Computed values

crystal, system, functional, Bader charge of Al (ground state) [e], "Bader charge of Al (with the core hole, counting its charge) [e]", adsorbate's gain of Bader electrons with the core hole (which overstates the charge transfer)
surface-hydroxylated (0001) α-Al2O3 (areal density of bridging OH = 15.3 nm⁻²), "Al atom (bonded to 3 N, and to O of the surface) of intact adsorbed Al(NMe2)3, adsorption density 0.73 nm⁻²", r2SCAN on r2SCAN+rVV10 geometries, 2.43, 2.78, 0.18